First-principles data

Within harmonic transition-state theory on optB88-vdW//rev-vdW-DF2, the reaction Mo(PhEt)2* → Mo(PhEt)* + PhEt* on Mo(110) precovered with 0.6 PhEt per nm² (1.75 nm² cell, PhEt: ethylbenzene) (remark: the same calculation in rev-vdW-DF2 missed its lab check on clean surfaces' barriers; the path may rise further; any barrier to entering the layer is left out; only an estimate, as no saddle converged; may be too fast, as any rise to the separated fragments isn't counted) is found to have a log₁₀ of the reaction probability per gas-surface collision at 300 °C, without blocking by the layer of 0.0.
Within harmonic transition-state theory on rev-vdW-DF2, the reaction CH3CH2I* → C2H5* + I* on Ir(111) precovered with 4.8 I per nm² (1.03 nm² cell) (remark: this method missed its lab check on clean surfaces' barriers; any barrier to entering the layer is left out; further bonds break past the saddle) is found to have a log₁₀ of the reaction probability per gas-surface collision at 300 °C, without blocking by the layer of -1.2.
Within harmonic transition-state theory on rev-vdW-DF2, the transfer of one oxygen atom from HCOOH* to the surface, leaving CHOH*, on Ru(10-15) initially covered with 1.8 Cp rings/nm² (1.69 nm² cell) (remark: this method missed its lab check on clean surfaces' barriers; any barrier to entering the layer is left out) is found to have a log₁₀ of the reaction probability per gas-surface collision at 300 °C, without blocking by the layer of -0.6.
the reaction Rh(acac)(cod)* → Rh(cod)* + acac* on Rh(211) precovered with 7.9 NH per nm² (1.78 nm² cell, acac: acetylacetonate, cod: 1,5-cyclooctadiene) was studied in harmonic transition-state theory on RPBE//rev-vdW-DF2 (remark: any barrier to entering the layer is left out; may be too fast, as any rise to the separated fragments isn't counted), where its log₁₀ of the reaction probability per gas-surface collision at 300 °C, without blocking by the layer equals -21.5.